First-principles data

Calculations on an In atom (bonded to 5 O; to 6 O without the defect; 2.52 Å from the defect) at an O vacancy (charge +2; the missing O was bonded to 2 In and 2 Ga; nearest metals Ga at 2.0 Å, Ga at 2.3 Å, In at 2.5 Å, In at 2.5 Å and Ga at 3.0 Å) in InGaZnO4 (amorphous, quench rate = 3 K/ps) with LAK on r2SCAN geometries (remark: such values missed their lab check, which had only other elements; a learned potential made the glass) yield a C_Q (e²qQ/h) of ¹¹⁵In of 90 MHz.